Simulation summary

Within PBEsol, hexagonal BaNiAs (space group P63/mmc) is found to have a cell volume per atom of 23.0 Å^3/atom.
Within B3LYP-D3(BJ), B(CF3)Cl2 at a process temperature of 100 °C is found to have an energy of the transition state on the oxide of 0.10 eV and a ΔE of reaction on oxide of -0.77 eV.
Within r2SCAN+rVV10, a rhombohedral CdSnCl6(0001) slab (space group R-3) (same facet, different termination) (remark: may be polar) is found to have a surface energy of 0.70 J/m².
Within HSE06, Na2Sc2Si3O10 (space group P-1) is found to have a calculated direct gap E_g^dir of 6.44 eV.
Within r2SCAN, orthorhombic CaMg2F6 (space group Pbcn) is found to have a magnetic moment per atom of 0.00 μB per atom.
triclinic CuMo6S8 (space group P1) was studied in a learned potential, on a structure that the potential relaxed and DFT didn't, where its volume after relaxation with a machine-learning interatomic potential instead of DFT equals 17.74 Å^3/atom, its E_f (MLIP energy and geometry, not DFT-relaxed) equals -0.688 eV/atom and its ML-potential decomposition energy (negative if stable, structure relaxed by the potential and not by DFT) equals 68 meV atom⁻¹.
orthorhombic EuRu2C2 (space group Fddd) was studied in r2SCAN, where its cell volume per atom equals 13.8 Å^3/atom.
Within r2SCAN, with faces that a learned potential relaxed and DFT didn't, monoclinic LiNiF4 (space group C2/m) is found to have a 5 nm particle formation energy from slabs optimized with a machine learning potential rather than DFT of -2.353 eV/atom.
CuGaO2 grown at 1100 °C (anion share 0.65, Cu share 1) with Mg at a doping level of 10^20.7 cm⁻³ was studied in r2SCAN, where its common logarithm of the number of holes per cubic centimeter equals 20.28 and its supersaturation (μ − μ_sat) equals -0.583 eV.
Within r2SCAN, rhombohedral Mg2RhTaO6 (space group R3) is found to have a density ρ of 6.63 g/cm³, a decomposition energy (negative if stable) of 36 meV atom⁻¹ and a cohesive energy of 5.90 eV/atom.
tetragonal ThZr3Bi (space group I4/mmm) was studied in r2SCAN+rVV10, where its density ρ equals 9.00 g/cm³, its cohesive energy equals 5.70 eV/atom and its N(E_F) equals 0.73 per eV per atom.
Within r2SCAN, a tetragonal Pt2CuZn(111) slab (space group P4/mmm) is found to have a surface energy of 1.58 J/m².
Within r2SCAN, NiZnSb2 (space group P-3m1) is found to have a density ρ of 7.76 g/cm³, a cohesive energy of 2.93 eV/atom and a N(E_F) of 0.384 per eV per atom.
Within r2SCAN, the (010) surface of LuTi2Ge (space group Cmcm) is found to have a surface energy of 0.99 J/m².
trigonal CsCo3O6 (space group P-31m) was studied in r2SCAN, where its highest magnetic moment on any atom equals 0.79 μB, its saturation magnetic polarisation J_s equals 0.00 T and its energetic preference for ferromagnetism over the lowest-lying alternative ordering equals -29 meV per magnetic atom.
rhombohedral GeClF3 (space group R3m) was studied in r2SCAN+rVV10, where its m_h* along the heaviest direction equals 19.35 m_e, its VB1–VB2 splitting at the VBM equals 0.03 eV, its minimum CB to CB+1 separation ΔE_min around the CBM equals 4.66 eV and its minimum splitting between the top two valence bands near the VBM equals 0.00 eV.
H|Si4|CN at +1.5% strain with 17×10¹² electrons per cm² was studied in LDA (charged gate), where its Stark-induced change in the band gap equals -45 meV, its applied gate bias equals 1.72 V and its capacitance equivalent thickness equals 1.70 nm.
cubic Cs2PtF6 (space group Fm-3m) was studied in r2SCAN, where its magnetic moment per atom equals 0.00 μB per atom.
Within r2SCAN+rVV10, tetragonal PbHfO4 (space group P-421m) is found to have a cell volume per atom of 13.2 Å^3/atom.
Within r2SCAN+rVV10, rhombohedral Na4TeI2 (space group R-3m) is found to have a density ρ of 3.09 g/cm³, a decomposition energy (negative if stable) of 72 meV atom⁻¹ and a cohesive energy of 2.66 eV/atom.
ThNiBC (space group P4/nmm) was studied in r2SCAN, where its formation enthalpy equals -0.57 eV/atom.
Within r2SCAN+rVV10, PbTi2SnO6 (space group R-3) is found to have a magnetic moment per atom of 0.00 μB per atom.
monoclinic Na2SnS3 (space group C2/m) was studied in HSE06, where its calculated energy gap equals 2.54 eV.
Within r2SCAN ΔSCF with a full core hole, the NH-bridged silicon dimer with H3C (left) and H (right) terminations at +0.5% strain is found to have a Si 2p chemical shift for the right-hand atom of 0.85 eV.